DFT results

ωB97M-V/SMD//B3LYP-D4 with no outer waters predicts that the aqueous species Mg(NH₂OH)(OH)(H₂O)₄⁺ (octahedral, singlet, ligand bound by 1 amine N, protonated at O on N; ligand, in any protonation state: hydroxylamine) has an intrinsic atomic orbital partial charge on magnesium of 1.65 e, a sum of IAO partial charges over the atoms of the NH₂OH ligand of -0.08 e, an average net charge per water ligand from IAO population analysis of 0.05 e, an IAO partial charge of the OH ligand of -0.77 e and a charge of the most positive hydrogen atom in the intrinsic atomic orbital basis of 0.433 e.
ωB97M-V/SMD//B3LYP-D4 with no outer waters predicts that aqueous [Mg(HO2)(H2O)5]⁺ (octahedral, singlet, ligand bound by 1 O, protonated at O; ligand, in any protonation state: peroxide) has an intrinsic atomic orbital partial charge on magnesium of 1.65 e, a sum of IAO partial charges over the atoms of the HO₂ ligand of -0.85 e, an average net charge per water ligand from IAO population analysis of 0.04 e and a charge of the most positive hydrogen atom in the intrinsic atomic orbital basis of 0.434 e.